DFT results

compound	symmetry	theory	minimum first-shell distance around Sn [Å]	longest Sn bond length in the first coordination shell [Å]
monoclinic Sc₆Sn₂SiTe₃	C2/m, no. 12	r2SCAN	2.881	2.887
monoclinic Sn₂SiGe₅	Cm, no. 8	r2SCAN	2.612	2.661
monoclinic SiSn	Cm, no. 8	r2SCAN	2.599	2.822
monoclinic CdSnZn₂Te₄	C2/m, no. 12	r2SCAN	3.087	3.096
monoclinic SnBr₂	C2/m, no. 12	r²SCAN+rVV10	2.799	3.043
monoclinic TiZrSnS₆	Cm, no. 8	r²SCAN+D3(BJ)	2.526	2.648